Simulation summary

Within r²SCAN+SOC, the (001) surface of PdSn in Pnma (12.6 Å film) is found to have a work function of 4.25 eV.
Al3InP2As2 in Fmm2 was studied in PBE+D4, where its directional harmonic mean hole mass ⟨1/mh*⟩⁻¹ equals 0.247 m0.